transition-state theory on rev-vdW-DF2//r2SCAN+rVV10 run on clean Cu(111) surface, dicarbonyl(cyclopentadienyl)cobalt adsorbed, 0.88 nm² periodic slab, gas held at 10 Pa (remark: this method missed its lab check on desorption; a structure isn't fully relaxed) finished: log10 of the equilibrium fractional coverage by the intact molecule, ignoring reactions (250 °C) = -5.3
r2SCAN+rVV10 run on clean W(110) surface, reaction [C4H7O]* + Mo(cht)(CO)3 → [C4H7O]Mo(cht)(CO)2* + CO (Mo(cht)(CO)3 = tricarbonyl(cycloheptatriene)molybdenum) at a full inhibitor layer of butanal (bound by butanal → C4H7O* + ½ H2; 4.0 per nm²), 1.48 nm² supercell (remark: a spectator ligand has slipped on or left its metal; an unconfirmed saddle) finished: reacting Mo-O distance at the transition state = 2.22 Å, reacting Mo-C distance at the transition state = 2.53 Å
HSE06-D3(BJ)//r2SCAN+rVV10 run on dried a-SiO2 with strained, exposed Si sites and 1.4 free OH/nm², reaction O-H* + HfCl4 → O-HfCl3* + HCl at a full inhibitor layer of (dimethylamino)trimethylsilane (bound by SiMe3(NMe2) → SiC3H9* + C2H6N*; 0.7 per nm²), 1.45 nm² supercell (remark: not checked against measurements; one patch of a glass that a learned potential made; the slab has a lower form) finished: transition-state energy (relative to the separated reactants) = -0.39 eV, activation barrier (from the adsorbed state) = 0.68 eV, shift of the transition-state energy by the inhibitor (inhibited less uninhibited surface, each at its best site) = 0.03 eV, reaction energy (from the separated reactants to the adsorbed products) = -0.78 eV, reaction energy (from the separated reactants to the separated products) = -0.53 eV
transition-state theory on HSE06-D3(BJ)//r2SCAN+rVV10 run on (0001) surface of wurtzite CoO bearing 5.7 bridging OH groups per square nanometre, representing cobalt native oxide, reaction Ru(tmm)(CO)3 → C7H5O3Ru* + H* (by C-H scission, and then H2O leaves to the gas; Ru(tmm)(CO)3 = tricarbonyl(trimethylenemethane)ruthenium) at a full inhibitor layer of butanethiol (bound by BuSH + OH* → C4H9S* + H2O; 5.7 per nm²), less one molecule per cell,, 1.40 nm² periodic slab, gas held at 10 Pa (remark: not checked against measurements; from a constrained structure, not a true saddle; the highest top is that of the by-product's leaving; the true top may be higher; with estimated vibrations) finished: log10 of the rate constant of the reaction from the adsorbed state in s⁻¹ (250 °C) = -21.8
transition-state theory on r2SCAN+rVV10 run on OH-terminated amorphous HfO2 (6.7 OH nm⁻²), reaction [C3H7O]* + Hf(NMe2)4 → NMe2* + [C3H7O]Hf(NMe2)3 (Hf(NMe2)4 = tetrakis(dimethylamido)hafnium) at a full inhibitor layer of isopropanol (bound by iPrOH + OH* → C3H7O* + H2O; 5.0 per nm²), 1.19 nm² periodic slab, gas held at 10 Pa (remark: not checked against measurements; from a constrained structure, not a true saddle; one patch of a glass that a learned potential made; the top may be a constrained point on the way into the layer; with estimated vibrations) finished: Arrhenius activation energy of the reaction from the adsorbed state (250 °C) = 2.58 eV, log10 of the prefactor of the reaction from the adsorbed state in s⁻¹ (250 °C) = 7.5, log10 of the rate constant of the reaction from the adsorbed state in s⁻¹ (250 °C) = -17.3, log10 of the reverse rate constant in s⁻¹ (250 °C) = -4.8, log10 of the reaction probability per collision (250 °C) = -30.4
r2SCAN+rVV10 run on clean Ir(111) surface, tetrakis(dimethylamido)hafnium adsorbed on a full inhibitor layer of aniline (bound by aniline → aniline*; 1.3 per nm²), 1.59 nm² supercell (remark: not checked against measurements) finished: molecular adsorption energy (negative if bound) = -1.36 eV
rev-vdW-DF2//r2SCAN+rVV10 run on clean Ru(10-10) surface, reaction Ru(EtCp)2 → C14H17Ru* + H* (by C-H scission; Ru(EtCp)2 = bis(ethylcyclopentadienyl)ruthenium) at a full inhibitor layer of aniline (bound by aniline → C6H6N* + ½ H2; 3.3 per nm²), less one molecule per cell,, 0.92 nm² supercell (remark: not checked against measurements; its electronic state is in doubt; r2SCAN+rVV10's magnetism here may be an artefact) finished: transition-state energy (relative to the separated reactants) = -0.62 eV, shift of the transition-state energy by the inhibitor (inhibited less uninhibited surface, each at its best site) = 2.66 eV, reaction energy (from the separated reactants to the adsorbed products) = -1.18 eV
rev-vdW-DF2//r2SCAN+rVV10 run on hydroxylated monoclinic ZrO2(-111), with 4.5 bridging OH per nm², carrying the product of Ru(chd)(CO)3 → Ru(chd)(CO)2* + CO, reaction Ru(chd)(CO)2* + H2 → RuH(CO)2(chd·H)*, 1.33 nm² cell (remark: not checked against measurements; other bonds change too; the reference surface relaxed to a lower form; the saddle may be that of another motion) finished: transition-state energy (relative to the separated reactants) = 0.72 eV